## Ga2O3 with an amorphous structure, Ga atom (bonded to 4 O; 3.22 Å from the defect) at an O vacancy holding two H (charge 0; as two H on metals; the missing O was bonded to 3 Ga; nearest metals Ga at 1.7 Å, Ga at 2.1 Å, Ga at 2.9 Å, Ga at 3.2 Å and Ga at 3.5 Å)
HSE06 on r2SCAN geometries results
remark: such values missed their lab check; a learned potential made the glass
quadrupole coupling C_Q of ⁷¹Ga: -23.4 MHz

## amorphous In-Ga-Zn oxide (In:Ga:Zn = 2:1:3), Ga atom (bonded to 4 O at 1.87 to 1.94 Å), defect-free, quenched sample 4
LAK on r2SCAN geometries results
remark: such values missed their lab check; a learned potential made the glass
quadrupole coupling C_Q of ⁷¹Ga: 18.1 MHz

## amorphous In-Ga-Zn-O (In:Ga:Zn = 1:2:1), Ga atom (bonded to 4 O; 3.69 Å from the defect) at an O vacancy (charge 0; the missing O was bonded to 1 In, 1 Ga and 1 Zn; nearest metals Ga at 1.7 Å, In at 1.8 Å, Zn at 1.9 Å, Ga at 3.7 Å and In at 4.0 Å)
r2SCAN meta-GGA results
remark: such values missed their lab check; a learned potential made the glass
quadrupole coupling C_Q of ⁷¹Ga: 15.3 MHz
field-gradient asymmetry η: 0.60

## amorphous Ga-Zn oxide (Ga:Zn = 1:1), Ga atom (with a share of the trapped electrons; neighbours O at 1.89, 1.89 and 1.95 Å; nearest metal Ga at 2.64 Å; 1.67 Å from the defect) at an O vacancy (charge 0; the missing O was bonded to 3 Ga; nearest metals Ga at 1.6 Å, Ga at 1.7 Å, Ga at 2.4 Å, Zn at 3.0 Å and Zn at 3.4 Å)
r2SCAN meta-GGA results
remark: such values missed their lab check; a learned potential made the glass
quadrupole coupling C_Q of ⁷¹Ga: -16.4 MHz
field-gradient asymmetry η: 0.56

## indium gallium oxide (amorphous, 1 In per 5 Ga), Ga atom (bonded to 5 O; 2.84 Å from the defect) at interstitial H (charge -1; as H on metal; nearest metals Ga at 1.6 Å, Ga at 2.3 Å, Ga at 2.4 Å, Ga at 2.8 Å and Ga at 3.0 Å)
r2SCAN meta-GGA results
remark: such values missed their lab check; a learned potential made the glass; usually not the lowest form at this charge
quadrupole coupling C_Q of ⁷¹Ga: 14.7 MHz
field-gradient asymmetry η: 0.72

## gallium zinc oxide (amorphous, 5 Ga per 1 Zn), Ga atom (bonded to 4 O at 1.75 to 1.91 Å), defect-free quenched configuration #5
LAK on r2SCAN geometries results
remark: such values missed their lab check; a learned potential made the glass
quadrupole coupling C_Q of ⁷¹Ga: -24.4 MHz

## indium gallium oxide (amorphous, 1 In per 1 Ga), Ga atom (bonded to 4 O; to 5 O without the defect; 2.31 Å from the defect) at an O vacancy holding one H (charge +1; as H on metal; the missing O was bonded to 3 Ga; nearest metals Ga at 1.7 Å, Ga at 2.0 Å, Ga at 2.3 Å, Ga at 3.3 Å and In at 3.5 Å)
LAK on r2SCAN geometries results
remark: such values missed their lab check; a learned potential made the glass
quadrupole coupling C_Q of ⁷¹Ga: -14.3 MHz

## amorphous In-Ga-Zn oxide (In:Ga:Zn = 1:4:1), Ga atom (bonded to 4 O at 1.80 to 1.92 Å), defect-free, quenched sample 4
LAK on r2SCAN geometries results
remark: such values missed their lab check; a learned potential made the glass
quadrupole coupling C_Q of ⁷¹Ga: -19.3 MHz

## amorphous In-Ga-Zn-O (In:Ga:Zn = 2:1:2), Ga atom (bonded to 4 O; 2.92 Å from the defect) at interstitial H (charge -1; as H on metal; nearest metals Zn at 1.6 Å, Ga at 2.9 Å, In at 3.0 Å, Zn at 3.0 Å and In at 3.5 Å)
LAK on r2SCAN geometries results
remark: such values missed their lab check; a learned potential made the glass; usually not the lowest form at this charge; the sign means little, as η is near 1
quadrupole coupling C_Q of ⁷¹Ga: -20.3 MHz

## amorphous In-Ga-Zn-O (In:Ga:Zn = 1:3:6), Ga atom (bonded to 4 O; 3.68 Å from the defect) at an O vacancy (charge 0; the missing O was bonded to 2 Ga and 1 Zn; nearest metals Ga at 1.0 Å, Ga at 2.0 Å, Zn at 2.4 Å, Zn at 3.1 Å and Zn at 3.6 Å)
LAK on r2SCAN geometries results
remark: such values missed their lab check; a learned potential made the glass
quadrupole coupling C_Q of ⁷¹Ga: -11.8 MHz

## indium gallium oxide (amorphous, 1 In per 2 Ga), Ga atom (bonded to 5 O; 3.60 Å from the defect) at an O vacancy (charge +2; the missing O was bonded to 2 In and 1 Ga; nearest metals In at 1.6 Å, Ga at 2.6 Å, In at 2.6 Å, Ga at 3.1 Å and Ga at 3.6 Å)
HSE06 on r2SCAN geometries results
remark: such values missed their lab check; a learned potential made the glass; includes a lasting rearrangement of the glass
quadrupole coupling C_Q of ⁷¹Ga: -12.0 MHz

## amorphous In-Ga-Zn oxide (In:Ga:Zn = 2:3:1), Ga atom (bonded to 4 O; to 5 O without the defect; 3.05 Å from the defect) at an O vacancy holding one H (charge -1; as H on metal; the missing O was bonded to 1 In and 2 Ga; nearest metals Ga at 1.7 Å, In at 1.8 Å, Ga at 2.1 Å, Ga at 3.0 Å and Ga at 3.5 Å)
LAK on r2SCAN geometries results
remark: such values missed their lab check; a learned potential made the glass; the structure isn't a minimum in HSE06; metals trap two of the electrons, and in HSE06 such forms are almost never as stable as charge +1; includes a lasting rearrangement of the glass
quadrupole coupling C_Q of ⁷¹Ga: 12.4 MHz